DFT results

## amorphous In-Ga oxide (In:Ga = 3:1), In atom (neighbours O at 2.04, 2.05, 2.14 and 2.31 Å; nearest metal Ga at 3.09 Å; 2.71 Å from the defect) at an O vacancy (charge +2; the missing O was bonded to 2 In and 1 Ga; nearest metals Ga at 2.1 Å, In at 2.5 Å, In at 2.7 Å, In at 3.1 Å and In at 3.2 Å)
HSE06 on r2SCAN geometries results
remark: such values missed their lab check, which had only other elements; a learned potential made the glass
quadrupole coupling C_Q of ¹¹⁵In: 485 MHz
field-gradient asymmetry η: 0.62

## additional Be atom in organosilicate glass (SiCOH) with a 25% fraction of CH₂ bridging groups, charge 0, mean over cells
DD-PBE0 on r2SCAN geometries results
remark: not checked against measurements; the glass is a bond-switching model; a lower path may be missing
barrier to migrate 10 Å from its lowest site: 3.15 eV

## trigonal V₂N (#162), interstitial Mo (Moᵢ)
r²SCAN results
remark: not checked against measurements
solution energy (against bulk Mo): 6.42 eV

## one zirconium atom on an unsupported 1H-MoTe₂ monolayer with a pair of tellurium vacancies stacked directly above one another in the two faces
rev-vdW-DF2 on r2SCAN+rVV10 geometries results
remark: not checked against measurements; a trap on the path costs more to leave; leaving the opening costs more
barrier to pass through the sheet from where it lands: 0.91 eV

## a-InGaO (In:Ga = 1:1), O atom (bonded to 3 In and 1 Ga at 1.97 to 2.20 Å), defect-free, quenched sample 8
r2SCAN with semicore states results
remark: such values missed their lab check; a learned potential made the glass
quadrupole coupling C_Q of ¹⁷O: -2.20 MHz

## non-crystalline HfO₂ layer over a non-crystalline In₂O₃ underlayer, O atom (bonded to 1 Al at 1.84 Å, 1 In at 2.11 Å and 1 Hf at 2.14 Å; bonded to the added Al; 1.4 Å into the amorphous In2O3 from the interface) at Al on In's site with added H (charge +1; 3.5 Å into the amorphous In2O3 from the interface) in a stack
r2SCAN ΔSCF on HSE06 geometries results
remark: atoms' shifts narrowly missed their lab check; one small model of the interface; includes a wider rearrangement of the stack
core-level O 1s binding-energy shift (relative to the same atom without the defect): 0.76 eV

## wurtzite GaN (P63mc), Al on Ga's site next to Zn on Ga's site, charge 0, spin 1/2, about C1 symmetry, nucleus: Ga with 4 N at 1.93 to 1.96 Å, 1.95 Å from the atom with the most spin, the highest in isotropic coupling's size of 3 such
DD-PBE0 on HSE06 geometries results
remark: the isotropic part lacks core polarization
isotropic ⁶⁹Ga hyperfine coupling a: -82.0 MHz
axial ⁶⁹Ga hyperfine coupling b (A∥ = a + 2b): 1.68 MHz

## an O vacancy near the interface of amorphous SiO2 on β-Ga2O3(-201), 6.1 Å into the β-Ga2O3 from interface 1, total charge 0, reaction: the O vacancy + H2 → 2 H on its cations
r2SCAN+rVV10 results
remark: one path at one site in one model; the H2 is bound to the site; not checked against measurements
reverse barrier: 1.62 eV

## fluorine-terminated rutile SnO₂(110) at 9.3 F nm⁻², reaction Sn* + F* + iPrOH(g) → Sn(OiPr)* + HF(g) at a top Sn atom (originally bonded to 5 O and 1 F), 1.29 nm² cell
r2SCAN+rVV10 results
remark: not checked against measurements; a state may be metastable; sensitive to the slab's thickness
reaction energy of the ligand's uptake: 0.11 eV

## interstitial H in amorphous In-Ga-Mg-O with an In:Ga:Mg atomic ratio of 1:1:1, 154-atom sample no. 5, Fermi level at the conduction band minimum, against ½H2
DD-PBE0 results
remark: a learned potential made the glass; the activation energy is too high, to judge by measurements on In-Ga-Zn oxides
lowest formation energy plus long-range migration barrier (charge +1): 1.27 eV

## a shorted capacitor of tetragonal (P4mm) PbTiO3 (001) between Ru-ended RuAl(001) electrodes, 16 cation planes thick, ending in TiO2 below and PbO above, CsCl-type RuAl strained to fit the film, abrupt single-domain model
RPBE on r2SCAN+rVV10 geometries results
remark: not checked against measurements; the electrode is strained by up to 8.0%; carriers spilled into the film in r2SCAN+rVV10, so barriers and fields reflect a pinned band edge, not the interface
difference between the polarities in the two interfaces' mean electron barrier (polarized up minus down): 0.49 eV

## wurtzite AlN, Ge–Ti complex (Ge_Al–Ti_Al), charge -1, spin 1/2, about Cs symmetry, nucleus: Al with 4 N at 1.80 to 1.91 Å, 3.05 Å from the atom with the most spin, mean of 2 alike
DD-PBE0 on HSE06 geometries results
quadrupole coupling eQVzz/h of ²⁷Al: -6.52 MHz
net spin on the atom (in its Voronoi cell): 0.002 electrons